Calculated properties

orthorhombic Cd4HgSe2Te3 [Imm2, No. 44], neutral V_Se defect (site 2 of 2), supercell size: 30 atoms
functional: HSE06@PBE
calculated largest Eg near the Fermi energy: 1.305 eV
calculated energy gap between occupied and unoccupied states: 1.305 eV

trigonal InGaAlAs3 [P3m1, No. 156], B_Al defect, 1 out of 4
functional: HSE06 hybrid DFT
calculated largest Eg near the Fermi energy: 0.712 eV
calculated energy gap between occupied and unoccupied states: 0.712 eV

rhombohedral Li7BiO6 [R3, No. 146], Cl_O defect (5-fold site), 1 out of 12
functional: DFT (PBEsol)
calculated largest Eg near the Fermi energy: 1.924 eV
calculated energy gap between occupied and unoccupied states: 0.000 eV

tetragonal Hf3ZrO8 [I-42m, No. 121], neutral Zr_Hf defect (8-fold site), supercell size: 24 atoms
functional: HSE06 hybrid DFT
calculated largest Eg near the Fermi energy: 6.045 eV
calculated energy gap between occupied and unoccupied states: 6.045 eV